LiCd2GaSe3S (Cm), Cm order with 50% unlike pairs | PBEsol | mean atomic volume: 24.6 Å³ per atom
V4Mo3Ir2 (P-3m1), at 8 GPa | optB88-vdW | density of states within about 0.2 eV of the Fermi energy: 0.955 states/eV per atom
hexagonal ZnTi4SiC2 (P-6m2) | AM05 | density of states within about 0.2 eV of the Fermi energy: 0.507 states/eV per atom
orthorhombic RuMn (Imma), lattice fixed to that of VRu | BEEF-vdW | magnetic moment per atom: 1.62 μ_B/atom
VMnFeMg (P-43m) | PBEsol (remark: doubtful) | formation enthalpy: 0.11 eV/atom
rhombohedral Pt7CoGd6 (R-3) | PBE+U | maximum atom-resolved spin moment: 6.920 μB
hexagonal Ga2Mg2O5 (P63/mmc), lattice fixed to that of Mg2In2O5 | SCAN | median energy of optical transitions: 7.479 eV
monoclinic Al6WTi (C2/m), +0.5% [100] uniaxial strain | EAM (force field) (remark: doubtful: it relaxed to a cell whose proportions differ from the given one's by over 8%) | mean atomic volume: 16.9 Å³ per atom
tetragonal Ga2InY2N5 (I4mm) | r2SCAN+rVV10 (remark: doubtful) | reciprocal of the direction-averaged inverse hole effective mass: 0.883 m₀
tetragonal PtSrSi3 (I4mm) | LAK | formation enthalpy: -0.58 eV/atom
cubic Co7Ti (Fm-3m), biaxial ε∥ = -1.5%, (001) plane | r2SCAN (remark: doubtful) | density of states within about 0.2 eV of the Fermi energy: 0.656 states/eV per atom | near-EF spin polarization: -75.62 % | maximum atom-resolved spin moment: 2.081 μB
cubic V2MgS4 (Fd-3m) | r2SCAN | magnetic moment per atom: 0.57 μ_B/atom
tetragonal PtSnS4 (P-4m2) | vdW-DF3-opt2 | computed energy gap: 1.30 eV
tetragonal AlGa6Hg (P4/mmm), external pressure of 10 GPa | WC (remark: doubtful) | density of states within about 0.2 eV of the Fermi energy: 0.306 states/eV per atom
A-type yttrium sesquioxide (P-3m1) | QSGW | computed smallest direct gap: 7.314 eV; vs experiment: Y2O3 (Ia-3): band gap 5.6 eV (approximate)
cubic Zr3MgAs (Pm-3m) | vdW-DF-cx | formation enthalpy: 0.01 eV/atom
monoclinic InSeS (P21/c) | r2SCAN | mean atomic volume: 26.5 Å³ per atom
rhombohedral NiPdF6 (R-3), UUDD spin arrangement | HSE06 | magnetic moment per atom: 0.00 μ_B/atom; vs experiment: NiPdF6 (LiSbF6 type, R-3): saturation moment per atom 0.177 μB (4.2 K, magnetization vs 1/H)
LaEuTi2O6 (P4/mmm) | HSE06 | computed energy gap: 0.00 eV
TaSn2SSe5 (P3m1), -0.75% biaxial strain in the (0001) plane | HSE06+D3(BJ) | density of states within about 0.2 eV of the Fermi energy: 0.199 states/eV per atom
TiNbCo5Pt (Pmm2) | PBEsol (remark: doubtful: the average over energy may be far from the value at the Fermi level itself, and can even change the other way) | density of states within about 0.2 eV of the Fermi energy: 0.947 states/eV per atom
CrIrZn4 (C2/m) | r2SCAN (remark: not the ground state) | magnetic moment per atom: 0.00 μ_B/atom
orthorhombic NiVGe (Pnma) | SevenNet-l3i5 (machine-learned potential) | mean atomic volume: 13.2 Å³ per atom
tetragonal carbon ditelluride (P42/mnm), external pressure of 2 GPa | rVV10 | mean atomic volume: 30.1 Å³ per atom
trigonal Zn7BaO8 (P3m1) | MACE-MPA-0 (machine-learned potential) | Voigt–Reuss–Hill shear modulus: 28.65 GPa | Hill Young's modulus EH: 78.79 GPa | C11: 141.9 GPa | C12: 91.55 GPa | C13: 75.66 GPa | C33: 176.4 GPa
rhombohedral GaAsO3 (R3m) | mTASK | conduction-band effective mass: 0.36 m₀
orthorhombic Al6Ag2NiCo (Amm2) | PBEsol | formation enthalpy: -0.20 eV/atom
orthorhombic silver metasilicate (P212121), +0.8% [010] uniaxial strain | r2SCAN | conduction-band effective mass: 0.50 m₀
cubic Ba2NaO6At (Fm-3m) | PBEsol | mean atomic volume: 15.1 Å³ per atom
rhombohedral copper(II) cyanamide (R-3m) | TM | density of states within about 0.2 eV of the Fermi energy: 0.491 states/eV per atom | average Fermi velocity: 3.860 10⁵ m/s
C4N5S3 (P-1) | optB88-vdW | density of states within about 0.4 eV of the Fermi energy: 0.186 states/eV per atom
hexagonal AlCoMg2 (P63/mmc) | MS-PBEl | mean atomic volume: 16.8 Å³ per atom